Pd₂AsTe (P6̄m2, hexagonal) by r2SCAN+SOC → density of states within about 0.2 eV of the Fermi energy 0.529 states/eV per atom
Ta2AuAl (P4/mmm) by DFT-HSE06 → density of states within about 0.2 eV of the Fermi energy 0.403 states/eV per atom, avg. Fermi velocity v_F 5.532 10⁵ m/s
Ti-Mo-Al compound Ti₂Mo₆Al (C2/m, monoclinic), (100)-oriented surface, 12.1 Å thick film by DFT-PBEsol → density of states within about 0.2 eV of the Fermi energy 1.039 states/eV per atom
Nb2Te (P4/nmm), sheet, 1 layer by rVV10 → density of states within about 0.2 eV of the Fermi energy 0.780 states/eV per atom
Ca-Pt-In compound CaPt₂In (P6₃/mmc, hexagonal), (101̄0)-oriented surface, 11.8 Å thick film by r2SCAN+SOC → density of states within about 0.2 eV of the Fermi energy 0.399 states/eV per atom
RhAg2F8 (C2/m), (100) surface, 4.8 Å film by DFT-HSE06 → density of states within about 0.2 eV of the Fermi energy 0.153 states/eV per atom, spin polarization near E_F -100 %, highest spin moment of any atom 1.141 μB
Ti-Ru-Al compound TiRu₆Al₅ (Cmmm, orthorhombic), (010)-oriented surface, 6.3 Å thick film by HISS → density of states within about 0.2 eV of the Fermi energy 0.329 states/eV per atom
Sc-Zr-Al compound Sc₂ZrAl₆ (P6/mmm, hexagonal), (101̄0)-oriented surface, 19.9 Å thick film by SG4 → density of states within about 0.2 eV of the Fermi energy 0.443 states/eV per atom
TlFeS₂ (thallium iron sulfide) (C2/m, monoclinic), (100)-oriented surface, 5.0 Å thick film by DFT-HSE06 → density of states within about 0.2 eV of the Fermi energy 0.110 states/eV per atom, spin polarization near E_F 100 %, highest spin moment of any atom 2.866 μB
Ni-Au-In compound NiAuIn₄ (P4/mmm, tetragonal), (101)-oriented surface, 3.7 Å thick film by DFT-PBEsol → density of states within about 0.2 eV of the Fermi energy 0.700 states/eV per atom
Mn-Ni-Zn compound Mn₂Ni₄Zn₃ (C2/m, monoclinic), (110)-oriented surface, 9.9 Å thick film by DFT-r2SCAN → density of states within about 0.2 eV of the Fermi energy 0.513 states/eV per atom, spin polarization near E_F -22.03 %, highest spin moment of any atom 4.063 μB
LaZnAsN (P63mc), (11-20) surface, 6.0 Å film by DFT-PBEsol → density of states within about 0.2 eV of the Fermi energy 0.909 states/eV per atom
Hf₂TaMoSi₂ (hafnium tantalum molybdenum silicide) (Pmn2₁, orthorhombic), (100)-oriented surface, 3.5 Å thick film by EV93 → density of states within about 0.2 eV of the Fermi energy 0.892 states/eV per atom
Ta4Mo3 (C2/m), (100) surface, 15.2 Å film by r2SCAN+rVV10 → density of states within about 0.2 eV of the Fermi energy 0.734 states/eV per atom
NiAs-type CoS (P6₃/mmc, hexagonal) by HISS → density of states within about 0.2 eV of the Fermi energy 0.332 states/eV per atom, avg. Fermi velocity v_F 5.936 10⁵ m/s
Y-Zr-Zn compound YZrZn₂ (P4/mmm, tetragonal) by HISS → density of states within about 0.2 eV of the Fermi energy 0.553 states/eV per atom, avg. Fermi velocity v_F 3.388 10⁵ m/s
Ru-Pt compound RuPt₅ (P4/mmm, tetragonal), (101)-oriented surface, 8.0 Å thick film by DFT-r2SCAN → density of states within about 0.2 eV of the Fermi energy 1.404 states/eV per atom
Mg-Zr-In compound MgZr₂In (I4/mmm, tetragonal), (100)-oriented surface, 4.4 Å thick film by DFT-HSE06 → density of states within about 0.2 eV of the Fermi energy 0.901 states/eV per atom
YZn₂Ge₂ (yttrium zinc germanide) (Cmcm, orthorhombic), (001)-oriented surface, 4.0 Å thick film by HISS (remark: doubtful) → density of states within about 0.2 eV of the Fermi energy 0.281 states/eV per atom
TaPtTe₅ (tantalum platinum telluride) (Cmcm, orthorhombic), freestanding sheet, 1-layer by rev-vdW-DF2 → density of states within about 0.2 eV of the Fermi energy 0.306 states/eV per atom
Ti-V compound TiV₂, (101̄0)-cut slab, thickness ~13 Å, Nb replacing the outermost V atoms by HSEsol → density of states within about 0.2 eV of the Fermi energy 1.055 states/eV per atom
Nb5Pd4Au (P4/mmm), (110) surface, 7.9 Å film by r2SCAN+D3(BJ) → density of states within about 0.2 eV of the Fermi energy 0.941 states/eV per atom
Ag-Cu compound Ag₇Cu₃ (Amm2, orthorhombic), (010)-oriented surface, 7.9 Å thick film by DFT-PBEsol → density of states within about 0.2 eV of the Fermi energy 0.273 states/eV per atom
Be-Ni-Zn compound Be₆NiZn (R3̄m, rhombohedral), (112̄0)-oriented surface, 3.7 Å thick film by DFT-PBEsol → density of states within about 0.2 eV of the Fermi energy 0.348 states/eV per atom